## bare α-Al2O3(0001), surface Al atom (bonded to 3 O, and to O of the adsorbate; 0.3 Å above the adsorbate-free surface's top heavy atom) beside intact adsorbed SiMe3(OMe), coverage 0.73 per nm²
r2SCAN+rVV10 results
remark: at best metastable, as a reacted form is lower
bond length Al-O: 1.72 Å
bond length Al-O (to the adsorbate): 1.88 Å